Computed values

According to DFT-LDA, trigonal GaAl2P3 (P3m1) (-0.8% equibiaxial strain in (0001)) has a static permittivity of 11. At the DFT (PBEsol) level, rhombohedral SnZnSeTe (R3m) shows an energy of formation of -0.3 eV/atom. At the DFT (PBEsol) level, monoclinic Ga5ScN6 (Cm) shows a mean distance from the Sc site to its 4 nearest neighbours of 2.053 Å. At the DFT (PBE) level, monoclinic In2NSb (Cm) (-3.6% [100] uniaxial strain) shows a volume of 25 Å³/atom. At the DFT (r2SCAN) level, trigonal MgPb2Zn3Se6 (P31m) shows an energy of formation of -0.7 eV/atom. At the DFT-LDA level, AlBNAs (P-6m2) shows a volume of 16 Å³/atom. Experiment gives C (diamond, Fd-3m) a hole mass of 1.1 m_e (single crystal, 1e+16 carriers per cm³, 300 K, type IIb, p-type, optical). At the DFT-LDA level, lonsdaleite (C) (P63/mmc) (under an applied pressure of 6 GPa) shows a hole mass (harmonic mean over directions) of 0.461 m_e. At the DFT (PBEsol) level, spinel Ge3N4 shows a calculated band gap of 2.1 eV. At the PET-OMat-S (machine-learned potential) level, trigonal SiNb2N3 (P-3m1) (remark: without LO-TO splitting) shows a top optical phonon of 703 cm-1. According to DFT (PBEsol), tetragonal OsIrGe (P4/nmm) has a density of 16.62 g/cm³, a mean distance to the nearest neighbour of 2.507 Å, a lattice constant a of 3.864 Å, a lattice constant c of 6.087 Å and a mean distance from the Os site to its 12 nearest neighbours of 2.682 Å. According to vdW-DF2, Cr2F5 (C2/c) (spins ferromagnetic) has an energy of formation of -2.9 eV/atom. According to DFT (PBE), hexagonal Ru3Ni (P-6m2) (+1% equibiaxial strain in (0001)) has a lattice constant a of 2.724 Å, a lattice constant c of 8.332 Å, a density of 11.22 g/cm³, a mean distance to the nearest neighbour of 2.603 Å, a shortest distance from Ni to its first shell of neighbours of 2.595 Å and a longest distance from Ni to its first shell of neighbours of 2.724 Å.